First-principles data

With DFT (r2SCAN), we obtain for CaRu2GeN (Cmcm) an average imaginary part of the interband relative permittivity (800–2500 nm) of 28.
With DFT (r2SCAN), we obtain for La2CoPt3Si4 (P-4m2) an average volume per atom of 17.9 Å^3/atom.